DFT-PBE predicts that Sr₅Mo₅Si₆ [Cm] (remark: doubtful: it includes the strain energy of another functional's geometry) has a formation energy of 0.12 eV per atom.